Calculated properties

* gaseous AlH(SH), name: hydrido(sulfanyl)aluminium: binary-encounter-Bethe (BEB) theory on G0W0 levels//ωB97X-D3(BJ) (remark: not checked against measurements) total electron-impact ionization cross section at 10 eV 0.320 Å², total electron-impact ionization cross section at 12 eV 1.06 Å², total electron-impact ionization cross section at 15 eV 2.53 Å², total electron-impact ionization cross section at 20 eV 4.78 Å², total electron-impact ionization cross section at 30 eV 7.24 Å², total electron-impact ionization cross section at 50 eV 8.49 Å²
* gaseous BMe2(Me-amd), name: (N,N'-dimethylacetamidinato)dimethylborane: binary-encounter-Bethe (BEB) theory on G0W0 levels//ωB97X-D3(BJ) (remark: not checked against measurements) total electron-impact ionization cross section at 10 eV 0.312 Å², total electron-impact ionization cross section at 12 eV 1.15 Å², total electron-impact ionization cross section at 15 eV 3.47 Å², total electron-impact ionization cross section at 20 eV 8.94 Å², total electron-impact ionization cross section at 30 eV 16.9 Å², total electron-impact ionization cross section at 50 eV 23.3 Å²
* gaseous RuI2(CO)2, name: dicarbonyldiiodoruthenium: binary-encounter-Bethe (BEB) theory on G0W0 levels//ωB97X-D3(BJ) (remark: not checked against measurements) total electron-impact ionization cross section at 10 eV 0.487 Å², total electron-impact ionization cross section at 12 eV 2.46 Å², total electron-impact ionization cross section at 15 eV 5.89 Å², total electron-impact ionization cross section at 20 eV 10.5 Å², total electron-impact ionization cross section at 30 eV 17.0 Å², total electron-impact ionization cross section at 50 eV 21.4 Å²
* gaseous SiHMe, name: hydrido(methyl)silicon: binary-encounter-Bethe (BEB) theory on G0W0 levels//ωB97X-D3(BJ) (remark: not checked against measurements) total electron-impact ionization cross section at 10 eV 0.314 Å², total electron-impact ionization cross section at 12 eV 0.890 Å², total electron-impact ionization cross section at 15 eV 1.93 Å², total electron-impact ionization cross section at 20 eV 3.86 Å², total electron-impact ionization cross section at 30 eV 6.23 Å², total electron-impact ionization cross section at 50 eV 7.66 Å²
* gaseous TiI4, name: titanium tetraiodide: binary-encounter-Bethe (BEB) theory on G0W0 levels//ωB97X-D3(BJ) (remark: not checked against measurements) total electron-impact ionization cross section at 10 eV 0.308 Å², total electron-impact ionization cross section at 12 eV 2.86 Å², total electron-impact ionization cross section at 15 eV 8.16 Å², total electron-impact ionization cross section at 20 eV 14.6 Å², total electron-impact ionization cross section at 30 eV 21.8 Å², total electron-impact ionization cross section at 50 eV 25.5 Å²
* gaseous Mg(OMe)2, name: dimethoxomagnesium: binary-encounter-Bethe (BEB) theory on G0W0 levels//ωB97X-D3(BJ) (remark: not checked against measurements) total electron-impact ionization cross section at 10 eV 0.0200 Å², total electron-impact ionization cross section at 12 eV 0.797 Å², total electron-impact ionization cross section at 15 eV 1.95 Å², total electron-impact ionization cross section at 20 eV 4.76 Å², total electron-impact ionization cross section at 30 eV 8.67 Å², total electron-impact ionization cross section at 50 eV 12.0 Å²
* gaseous GaCp3, name: tris(cyclopentadienyl)gallium: binary-encounter-Bethe (BEB) theory on Hartree-Fock orbitals with an ωB97M-V threshold (remark: not checked against measurements) total electron-impact ionization cross section at 10 eV 1.50 Å², total electron-impact ionization cross section at 12 eV 3.69 Å², total electron-impact ionization cross section at 15 eV 7.03 Å², total electron-impact ionization cross section at 20 eV 14.1 Å², total electron-impact ionization cross section at 30 eV 24.9 Å², total electron-impact ionization cross section at 50 eV 33.8 Å²
* gaseous MnCl, name: manganese monochloride: binary-encounter-Bethe (BEB) theory on G0W0 levels//ωB97X-D3(BJ) (remark: not checked against measurements) total electron-impact ionization cross section at 10 eV 0.311 Å², total electron-impact ionization cross section at 12 eV 0.811 Å², total electron-impact ionization cross section at 15 eV 2.05 Å², total electron-impact ionization cross section at 20 eV 3.81 Å², total electron-impact ionization cross section at 30 eV 5.90 Å², total electron-impact ionization cross section at 50 eV 7.36 Å²
* gaseous AgCl(C2H4), name: chloro(ethylene)silver: binary-encounter-Bethe (BEB) theory on G0W0 levels//ωB97X-D3(BJ) (remark: not checked against measurements) total electron-impact ionization cross section at 10 eV 0.128 Å², total electron-impact ionization cross section at 12 eV 1.04 Å², total electron-impact ionization cross section at 15 eV 2.86 Å², total electron-impact ionization cross section at 20 eV 6.02 Å², total electron-impact ionization cross section at 30 eV 10.5 Å², total electron-impact ionization cross section at 50 eV 14.1 Å²
* gaseous SbBr2, name: antimony dibromide: binary-encounter-Bethe (BEB) theory on G0W0 levels//ωB97X-D3(BJ) (remark: not checked against measurements) total electron-impact ionization cross section at 10 eV 0.275 Å², total electron-impact ionization cross section at 12 eV 1.23 Å², total electron-impact ionization cross section at 15 eV 3.87 Å², total electron-impact ionization cross section at 20 eV 7.40 Å², total electron-impact ionization cross section at 30 eV 11.4 Å², total electron-impact ionization cross section at 50 eV 13.6 Å²
* gaseous V(iPr)Cl3, name: trichloro(isopropyl)vanadium: binary-encounter-Bethe (BEB) theory on Hartree-Fock orbitals with an ωB97M-V threshold (remark: not checked against measurements; its ionization threshold is unsure) total electron-impact ionization cross section at 10 eV 0.0906 Å², total electron-impact ionization cross section at 12 eV 0.262 Å², total electron-impact ionization cross section at 15 eV 1.95 Å², total electron-impact ionization cross section at 20 eV 6.35 Å², total electron-impact ionization cross section at 30 eV 12.7 Å², total electron-impact ionization cross section at 50 eV 18.1 Å²
* gaseous ReF3, name: rhenium trifluoride: binary-encounter-Bethe (BEB) theory on G0W0 levels//ωB97X-D3(BJ) (remark: not checked against measurements) total electron-impact ionization cross section at 10 eV 0.198 Å², total electron-impact ionization cross section at 12 eV 0.685 Å², total electron-impact ionization cross section at 15 eV 1.33 Å², total electron-impact ionization cross section at 20 eV 2.76 Å², total electron-impact ionization cross section at 30 eV 5.33 Å², total electron-impact ionization cross section at 50 eV 7.72 Å²